First-principles data

KScSn₂O₆ [No. 38] (P = 10 GPa) was studied in r2SCAN, where its directionally averaged hole effective mass (harmonic mean) equals 1.575 m_0.

Within LDA, In₄AlGaSe₃S₃ [No. 8] is found to have a directionally averaged hole effective mass (harmonic mean) of 0.406 m_0.

SiO₂ [No. 180] ((112̄0) plane strained biaxially by +2%, remaining dimensions unchanged) was studied in PBE (remark: doubtful), where its directionally averaged hole effective mass (harmonic mean) equals 2.855 m_0.

Within PBE, In₂ScAlN₄ [No. 8] (uniaxially strained by -1% along [100]) is found to have a directionally averaged hole effective mass (harmonic mean) of 1.315 m_0, an energy difference ΔE with respect to the unstrained lattice of 0.752 meV/atom and a uniaxial stress (tension positive) of -1.659 GPa.

LuNbO4 [P21] was studied in PBE (remark: doubtful), where its directionally averaged hole effective mass (harmonic mean) equals 2.239 m_0.

Within WC, columbite TiO₂ (uniaxially strained by +1.6% along [001]) is found to have a directionally averaged hole effective mass (harmonic mean) of 1.036 m_0. Measurements on unstrained TiO2 (anatase, I41/amd) find a hole mass of 0.8 m_e (298 K).

Within r2SCAN, trigonal LiNbO₃ is found to have a directionally averaged hole effective mass (harmonic mean) of 1.806 m_0.

HfZrSi2O8 [Immm] was studied in LAK, where its directionally averaged hole effective mass (harmonic mean) equals 1.733 m_0.